DFT results

surface reaction Al(CH₃)₃_ads → Al(CH₃)₂_ads + CH₃_ads on Mo(110) with an I precoverage of 5.3 × 10¹⁴ atoms/cm², 1.12 nm² cell / optB88-vdW//rev-vdW-DF2 (remark: the same calculation in rev-vdW-DF2 missed its lab check on clean surfaces' barriers; getting through the layer probably has a higher barrier; DFT didn't follow the whole path) / energy barrier for the surface reaction from the adsorbed initial state: 0.34 eV / energy of the activated complex relative to the reactant in the gas phase: -0.27 eV
reaction Al(N(CH3)2)2(iPr-amd)* → Al(N(CH3)2)2* + iPr-amd* on Al/Cu-terminated θ-CuAl2(101), iPr-amd: N,N'-diisopropylacetamidinate / rev-vdW-DF2 (remark: this method missed its lab check; the surface itself rearranges; DFT didn't follow the whole path) / energy barrier for the surface reaction from the adsorbed initial state: 1.29 eV / energy of the activated complex relative to the reactant in the gas phase: -0.69 eV
splitting of surface-bound IrF₆ into surface-bound IrF₅ and F on the Al/Ir-terminated (110) face of IrAl already carrying 7.8 adsorbed hydrogen atoms per square nanometer, 1.02 nm² cell / optB88-vdW//rev-vdW-DF2 (remark: the same calculation in rev-vdW-DF2 missed its lab check on clean surfaces' barriers; the layer rearranges into a higher form than its reference, and a lower one may exist; an adsorbed state may be short-lived) / energy barrier for the surface reaction from the adsorbed initial state: 0.00 eV
the reaction CHCCHCHCHCC* → CCCHCHCHCC* + H* on Rh(100) / r2SCAN+rVV10//rev-vdW-DF2 (remark: the same calculation in rev-vdW-DF2 missed its lab check) / energy barrier for the surface reaction from the adsorbed initial state: 0.88 eV
Hf(NH₃)F₃(ads) → Hf(NH₃)F₂(ads) + F(ads) on HfN(100) with mixed Hf/N termination / optB88-vdW//rev-vdW-DF2 (remark: the same calculation in rev-vdW-DF2 missed its lab check) / energy barrier for the surface reaction from the adsorbed initial state: 0.67 eV
SiCl₄* → SiCl₃* + Cl* on Si-terminated CoSi₂(111) with 3.4 EtCp nm⁻² preadsorbed, 1.49 nm² cell / optB88-vdW//rev-vdW-DF2 (remark: the same calculation in rev-vdW-DF2 missed its lab check on clean surfaces' barriers; the layer has a lower arrangement that the search missed; the barrier may be too low, as DFT didn't follow the whole path) / energy barrier for the surface reaction from the adsorbed initial state: 1.58 eV / energy of the activated complex relative to the reactant in the gas phase: 1.03 eV
SiH₃Cl* dissociation to SiH₂Cl* + H* on the (110) face of Si-terminated Mo₃Si carrying 3.0 CO per nm², 1.35 nm² cell / r2SCAN+rVV10//rev-vdW-DF2 (remark: the same calculation in rev-vdW-DF2 missed its lab check on clean surfaces' barriers) / energy barrier for the surface reaction from the adsorbed initial state: 0.22 eV / Ea,rev (from separately adsorbed products): 0.00 eV / energy of the activated complex relative to the reactant in the gas phase: -1.42 eV / change in transition-state energy from the clean surface, with both energies relative to the gas: 0.06 eV
the reaction H2O2* → OOH* + H* on Ir(111) precovered with 2.9 CH2CHCH2 per nm², 1.03 nm² cell / r2SCAN+rVV10//rev-vdW-DF2 (remark: the same calculation in rev-vdW-DF2 missed its lab check on clean surfaces' barriers) / energy barrier for the surface reaction from the adsorbed initial state: 0.47 eV
surface decomposition of SiBrI₂* to SiI₂* + Br* on the Si termination of Mo₅Si₃(110) / optB88-vdW//rev-vdW-DF2 (remark: the same calculation in rev-vdW-DF2 missed its lab check; further bonds break past the saddle) / energy barrier for the surface reaction from the adsorbed initial state: 0.12 eV
the reaction Al(C2H5)Cl* → AlCl* + C2H5* on Al/Ru-terminated RuAl(110) / rev-vdW-DF2 (remark: this method missed its lab check; an earlier saddle may be higher) / energy barrier for the surface reaction from the adsorbed initial state: 0.25 eV
the reaction Si3H8* → SiH3SiH2SiH2* + H* on Ni/Si-terminated NiSi(111) precovered with 1.9 acac per nm², 1.54 nm² cell, acac: acetylacetonate / rev-vdW-DF2 (remark: this method missed its lab check on clean surfaces' barriers; an adsorbed state may be short-lived) / energy barrier for the surface reaction from the adsorbed initial state: 0.32 eV
dissociation of adsorbed Hf(CH₃) into adsorbed Hf and adsorbed CH₃ on Si-terminated HfSi(210) (axes b < c < a) / r2SCAN+rVV10//rev-vdW-DF2 (remark: the same calculation in rev-vdW-DF2 missed its lab check) / energy barrier for the surface reaction from the adsorbed initial state: 1.62 eV
reaction N₂O* → N₂* + O* on Ru(0001) precovered with 1.3 COD per nm², 1.59 nm² cell, cod: 1,5-cyclooctadiene / optB88-vdW//rev-vdW-DF2 (remark: the same calculation in rev-vdW-DF2 missed its lab check on clean surfaces' barriers) / energy barrier for the surface reaction from the adsorbed initial state: 0.09 eV / Ea,rev (from separately adsorbed products): 2.90 eV / energy of the activated complex relative to the reactant in the gas phase: -1.34 eV
the reaction CH2CHNH2* → CHCHNH2* + H* on Al-terminated Ni2Al3(10-11) / r2SCAN+rVV10//rev-vdW-DF2 (remark: the same calculation in rev-vdW-DF2 missed its lab check; a much lower path may exist) / energy barrier for the surface reaction from the adsorbed initial state: 1.69 eV / energy of the activated complex relative to the reactant in the gas phase: -0.79 eV
reaction SiH2I2* → SiHI2* + H* on Si-terminated IrSi(011) (axes b < a < c) precovered with 2.5 CH2CHCH2 per nm², 1.57 nm² cell / rev-vdW-DF2 (remark: this method missed its lab check on clean surfaces' barriers; it may split as it lands) / energy barrier for the surface reaction from the adsorbed initial state: 0.28 eV
SiCl₄* → SiCl₃* + Cl* step on Si-terminated t-WSi₂(112) at a N(CH₃)₂ precoverage of 4.0 nm⁻², 1.24 nm² cell / optB88-vdW//rev-vdW-DF2 (remark: the same calculation in rev-vdW-DF2 missed its lab check on clean surfaces' barriers; the barrier may be too low, as DFT didn't follow the whole path) / energy barrier for the surface reaction from the adsorbed initial state: 0.80 eV / energy of the activated complex relative to the reactant in the gas phase: 0.28 eV
elementary step SiH₄* → SiH₃* + H* on CoSi(100) (Co/Si termination, PF₃ precoverage 4.3 nm⁻²), 1.17 nm² cell / RPBE//rev-vdW-DF2 / energy barrier for the surface reaction from the adsorbed initial state: 0.19 eV / Ea,rev (from separately adsorbed products): 0.07 eV / energy of the activated complex relative to the reactant in the gas phase: -0.02 eV
dissociation of adsorbed HCl into adsorbed Cl and H on the Si-terminated NbSi₂(101̄2) surface precovered with 3.9 SiCl per nm², 1.53 nm² cell / r2SCAN+rVV10//rev-vdW-DF2 (remark: the same calculation in rev-vdW-DF2 missed its lab check on clean surfaces' barriers) / energy barrier for the surface reaction from the adsorbed initial state: 0.25 eV / Ea,rev (from separately adsorbed products): 1.23 eV / energy of the activated complex relative to the reactant in the gas phase: -0.04 eV
surface reaction SiBrI* → SiI* + Br* over ZrSi₂(021), Si-terminated, axes c < a < b / optB88-vdW//rev-vdW-DF2 (remark: the same calculation in rev-vdW-DF2 missed its lab check) / energy barrier for the surface reaction from the adsorbed initial state: 0.16 eV
surface decomposition of NiCl₂* to NiCl* + Cl* on the Al termination of NiAl(100) / rev-vdW-DF2 (remark: this method missed its lab check; it probably has a faster way to split) / energy barrier for the surface reaction from the adsorbed initial state: 0.16 eV / energy of the activated complex relative to the reactant in the gas phase: -5.37 eV
the reaction Ni(CH3N(CH3)CH2CHN(CH3)CH3)* → Ni* + CH3N(CH3)CH2CHN(CH3)CH3* on Ni(111) / RPBE//rev-vdW-DF2 / energy barrier for the surface reaction from the adsorbed initial state: 1.48 eV
SiH₄* → SiH₃* + H* step on a RhSi(011) surface (MnP type, b < a < c) terminated by Si and precovered with 15.2 Si atoms per nm², 1.58 nm² cell / optB88-vdW//rev-vdW-DF2 (remark: the same calculation in rev-vdW-DF2 missed its lab check on clean surfaces' barriers) / energy barrier for the surface reaction from the adsorbed initial state: 0.77 eV / Ea,rev (from separately adsorbed products): 1.60 eV / energy of the activated complex relative to the reactant in the gas phase: 0.42 eV
the reaction CH3NH2* → CH2NH2* + H* on Si/Ti-terminated Ti5Si3(0001) / RPBE//rev-vdW-DF2 (remark: the program warned about an electronic state) / energy barrier for the surface reaction from the adsorbed initial state: 0.84 eV / energy of the activated complex relative to the reactant in the gas phase: 0.00 eV
Si-transfer step from adsorbed SiCH₃ to the Pt(111) surface, SiCH₃* → CH₃* + Si* / optB88-vdW//rev-vdW-DF2 (remark: the same calculation in rev-vdW-DF2 missed its lab check) / energy barrier for the surface reaction from the adsorbed initial state: 1.61 eV
reaction Mo((CH3)3CNH2)((CH3)3CN)(NH)* → Mo((CH3)3CN)(NH)* + (CH3)3CNH2* on Mo/N-terminated β-Mo2N(001) / RPBE//rev-vdW-DF2 / energy barrier for the surface reaction from the adsorbed initial state: 0.37 eV
the reaction cyclo[CH(SiH)CHCHCHCH]* → (Cp)* + SiH* on Mo/Si-terminated tetragonal MoSi2(110) / RPBE//rev-vdW-DF2 / energy barrier for the surface reaction from the adsorbed initial state: 0.57 eV
the reaction Ta((CH3)3CN)* → Ta* + (CH3)3CN* on Al-terminated Al3Ta(110) precovered with 17.2 Al per nm², 1.4 nm² cell / RPBE//rev-vdW-DF2 (remark: the surface itself rearranges; the layer rearranges into a higher form than its reference, and a lower one may exist; an adsorbed state may be short-lived; the barrier may be far too high, as the path may not begin at the reactant's lowest pose; a lower path, on which other bonds change too, may exist; only an estimate, as no saddle converged) / energy barrier for the surface reaction from the adsorbed initial state: 2.11 eV